DFT results

Calculations on polar Pca2₁ HfO2 containing Mg on 3.12% of cation sites together with compensating O-site vacancies on 1.56% of O sites (fully relaxed Hf31MgO63 supercell, one special quasi-random structure) with DFT (LDA) (remark: not checked against measurements) yield a unit-cell dimension a of 5.174 Å, a lattice constant b of 4.975 Å and a c lattice parameter of 5.009 Å. With ωB97M-V//ωB97X-D3(BJ), we obtain for gaseous CoBr(CO)2⁺ (quartet, cation of: bromodicarbonylcobalt) an electronic energy of the doublet relative to the quartet of 0.45 eV. Calculations on a free-standing rutile (P42/mnm) GeO2(110) slab with 4 cation layers (clean surface) with r2SCAN+rVV10 (remark: not checked against measurements) yield an out-of-plane distance between metal-ion layers 1 and 2, numbered from each free surface and averaged over the two of 3.139 Å and an out-of-plane distance between metal-ion layers 2 and 3, numbered from each free surface and averaged over the two of 3.136 Å. With HSE06 (relaxed in HSE06), we obtain for N on O's site in amorphous In-Ga oxide (In:Ga = 1:1) (at an O site originally bonded to Ga at 1.83 Å, In at 2.11 Å, In at 2.16 Å) (remark: a learned potential made the glass; not checked against measurements, and a related check on crystals missed; one site in one model) an Ec − ε(0/+) of 0.87 eV, an Ec − ε(-/0) of 0.77 eV, an ε(-/+) − Ev of 1.81 eV, an ε(0/+) − Ev of 1.76 eV and an ε(-/0) − Ev of 1.86 eV. Calculations on N on O's site in amorphous Ga-Zn oxide (Ga:Zn = 1:5) (at an O site originally bonded to Ga at 1.82 Å, Ga at 1.84 Å, Zn at 1.98 Å, Fermi level at the conduction band minimum, against ½N2 and ½O2) with HISS (remark: a learned potential made the glass; not checked against measurements, and a related check on crystals missed; one site in one model) yield a defect formation energy E^f[X^q] for q = +1 of 7.83 eV and a defect formation energy E^f[X^q] for q = -1 of 3.31 eV. Calculations on the band of the rock of CH3 bonded to N (the 3rd highest in wavenumber of 3 such; 4 modes per cell) at the reacting site after the step N-H* + SiMe2(NMe2)2 → N-SiMe(NMe2)2* + CH4 on β-Si3N4(0001) with 6.0 NH2 and 6.0 NH per nm² (1.5 nm² cell) with DFT (PBEsol) (remark: not checked against measurements; the product may have lower forms; rough, from few k-points) yield an IR intensity per cell summed over both in-plane directions of 2.7 km/mol. With r2SCAN+rVV10, we obtain for perovskite BaZrO3 ((110) film at +2% biaxial strain, space group Ibam) (remark: not checked against measurements) an energy cost of straining the stress-free cell of 56.8 meV per formula unit and an in-plane stress (σxx + σyy)/2 (tensile positive) of 6.1 GPa. Calculations on an O vacancy with added NH near the interface of amorphous HfO2 on amorphous In2O3 (1.3 Å into the amorphous In2O3 from interface 1) with HISS (remark: one site in one model; a nearby site is lower; a lower state of another sort isn't counted; a lower structure may be missing; its depth differs with its charge; not checked against measurements) yield a binding energy with respect to a gas-phase NH radical, positive when bound, with charge q = +2 before and after of 1.27 eV. With HSE06-D3(BJ)//r2SCAN+rVV10, we obtain for the reaction [C5H7O2]* + Ru(tmm)(CO)3 → [C5H7O2]Ru(tmm)(CO)2* + CO (Ru(tmm)(CO)3 = tricarbonyl(trimethylenemethane)ruthenium) at a full inhibitor layer of acetylacetone (enol) (bound by Hacac + OH* → C5H7O2* + H2O; 2.0 per nm²), less one molecule per cell, on OH-terminated amorphous TiO2 (4.1 OH nm⁻²) (cell footprint 1.46 nm²) (remark: not checked against measurements; an unconfirmed saddle; one patch of a glass that a learned potential made) a transition-state energy relative to the separated reactants of 1.19 eV and a reaction barrier from the adsorbed state of 2.07 eV. With PBE0-D3(BJ)/SMD//B3LYP-D4, we obtain for the aqueous cleavage of the Zr-N bond of Zr(OH)3-NHZr(OH)3 (a cluster model of the oxidised surface of a nitride of Zr) by HF2⁻ (3 further explicit waters, etchant at 1 mol/L, a path on which the metal first binds the new group) (remark: this method missed its lab check; rough, as its top isn't a saddle; the metal has fewer neighbors than in many solids, so may react far more easily than its film; the metal may hold too few waters; ωB97M-V's barriers on metals are below measured ones; forms with a further bridge, which can be much lower, were left out) a free energy of activation ΔG_act (25 °C, max. rise from reactants or any prior minimum) of 55.7 kJ/mol and a per-bond log10 TST rate (rate in s⁻¹) for 1 M etchant at T = 25 °C of 3.0. Calculations on the isolated neutral Br–Te diatomic system (zero of energy at infinitely separated atoms, lowest electronic state obtained) with scalar-relativistic CCSD(T) (remark: not checked against measurements) yield an interaction energy at a separation of 1.2 Å of 97.98 eV, an interaction energy at a separation of 1.3 Å of 66.18 eV, an interaction energy at a separation of 1.4 Å of 44.25 eV, an interaction energy at a separation of 1.5 Å of 29.00 eV, an interaction energy at a separation of 1.6 Å of 18.41 eV and an interaction energy at a separation of 1.8 Å of 6.171 eV. With RPBE//rev-vdW-DF2, we obtain for an adlayer of MoCp on Mo/N-terminated β-Mo2N(001) (1.08 nm² cell) (remark: not checked against measurements; a forced packing, past saturation) an E_form per adsorbate (mean, 5.6 nm⁻², reference states Mo(s), CH4(g), H2(g)) of 7.91 eV. With PBEsol on r2SCAN geometries, we obtain for Al on the Ta site in TiTaN2 (space group I4_1/amd) (atomically ordered alloy) (remark: not checked against measurements) a defect formation energy of dissolved Al, chemical potentials fixed by bulk Al and bulk Ta of 0.17 eV. With optB88-vdW//rev-vdW-DF2, we obtain for the reaction TiI3* → TiI2* + I* on Si-terminated C49-TiSi2(021) (axes a < c < b) (remark: this method puts whole depositions too far uphill) a ΔE_rxn (species adsorbed separately) of -0.39 eV. Calculations on an intermediate of the gas-phase ligand exchange Hf(N(CH3)2)4 + BH3 → HfH(N(CH3)2)3 + BH2N(CH3)2 (singlet, with both the old and the new bonds) with ωB97M-V//ωB97X-D3(BJ) (remark: not checked against measurements) yield a relative enthalpy ΔH at 298 K (isolated reactants taken as zero) of -213.2 kJ/mol. With r2SCAN+rVV10 + spin-orbit coupling, we obtain for Ga-for-Te substitution in a freestanding monolayer of GaTe (remark: such values missed their lab check) an ε(+/2+) − Ev of -0.80 eV, an Ec − ε(+/2+) of 2.51 eV, a position of the +2/+1 defect transition level relative to E_vac of -6.21 eV, an ε(0/+) − Ev of 0.00 eV, an Ec − ε(0/+) of 1.71 eV and a position of the +1/0 defect transition level relative to E_vac of -5.41 eV. Calculations on the reaction Cu(P(CH3)3)(acac)* + H* → Cu(P(CH3)3)* + Hacac* on Al-terminated θ-CuAl2(001) (Hacac: acetylacetone (enol), acac: acetylacetonate) with r2SCAN+rVV10//rev-vdW-DF2 (remark: the same calculation in rev-vdW-DF2 missed its lab check; a bond is so stretched that an adsorbate may be little more than its pieces; the barrier may be far too high, as the path may not begin at the reactant's lowest pose; probably too high; only an estimate, as no saddle converged) yield an energy barrier measured from the isolated adsorbed reactants of 1.81 eV. Calculations on atomic H adsorbed on hydroxylated MgO(111), with 13.1 bridging OH per nm² (adsorbate loading of 1.09 per nm²) with r2SCAN+rVV10 (remark: the program warned about an electronic state; a self-trapped state could be lower; the gap nearly closes, so it's sensitive to the cell and method) yield a net Bader charge of the adsorbate of 0.62 e, an adsorbate-induced shift of the vacuum level of 0.89 eV and an unsigned net spin moment of the adsorbate by Hirshfeld population analysis of 0.02 μB. With HSE06 ΔSCF on r2SCAN+rVV10 geometries, we obtain for a surface Al atom (bonded to 3 O, and to O of the adsorbate; 0.3 Å above the adsorbate-free surface's top heavy atom; one of 3 alike) beside intact adsorbed Ti(OiPr)4 on bare alpha-Al2O3 (0001) (coverage = 0.73/nm2) (remark: its lab check passed, but had no case like this) an EB(Al 2p3/2) − EB(substrate Al 2p3/2) of -0.21 eV. Calculations on Nb at the Σ11 (113)[1-10] symmetric tilt grain boundary in bcc Mo (one solute atom per 0.99 nm²) with DFT (PBEsol) (remark: only its sign in r2SCAN was checked against measurements) yield a Δ(2γ_int) per solute atom in the Rice-Wang model, solute in the as-cleaved position (negative = embrittling) of 0.42 eV. With LAK on r2SCAN geometries, we obtain for an O atom (neighbours Ga at 1.83 Å (which has 4 O), Zn at 1.92 Å (3 O), Zn at 1.97 Å (3 O); 3.11 Å from the defect) at an O vacancy (charge +1; the missing O was bonded to 3 In and 1 Zn; nearest metals Zn at 1.9 Å, In at 2.0 Å, In at 2.4 Å, In at 2.7 Å and Zn at 3.5 Å) in amorphous In-Ga-Zn-O (In:Ga:Zn = 2:1:1) (remark: a learned potential made the glass; this form is never the stable one in HSE06) an atomic s spin population ρs in the PAW sphere of 0.005 electrons and a p component of the local spin magnetization in the PAW sphere of 0.048 electrons. With ωB97M-V//PBE0-D3(BJ), we obtain for gaseous RhBr2 an E(BS doublet) − E(quartet) of 42.2 kJ/mol. With DFT (PBEsol), we obtain for TaN (space group P-62m) (r2SCAN structure) an a-axis ρ₀λ figure of merit in the constant-mean-free-path approximation of 33.2 ×10⁻¹⁶ Ω m², a resistivity–mean free path product for transport along c, constant-λ approximation of 36.5 ×10⁻¹⁶ Ω m² and a constant-mean-free-path ρλ (harmonic mean over the three principal axes) of 34.3 ×10⁻¹⁶ Ω m². With r2SCAN on r2SCAN+rVV10 geometries, we obtain for a free-standing (100) film of 6 cation layers cut from β (C2/m) Ga2O3 (indexed on a 12.2 × 3.0 × 5.8 Å cell, 2×1 cell, with 1 × (O replaced by 2 Cl) on each face per 35 Å² cell) (remark: not checked against measurements) a surface formation energy (mean of both faces, relative to the crystal and free HCl and H2O at 0 K) of 0.5 J/m², an energy relative to the bulk β (C2/m) phase and free HCl and H2O at 0 K of 89.4 meV per cation, a reaction energy relative to the bare film per O replaced by 2 Cl, consuming HCl and releasing H2O (negative if favorable) of -0.413 eV and an absolute vacuum-level difference between the two surfaces of 0.00 eV.